Simulation summary

The (0001) surface plane of hexagonal BiNa3 (#194) (19.3 Å film) was studied in DFT (LDA), where its electron affinity equals 2.5 eV.

Substitutional Ba on the Cs site in CsI3 (#62) (25% Ba) was studied in DFT-PBE, where its net spin moment of the cell equals 1 μB and its largest spin moment on one atom equals 0.261 μB.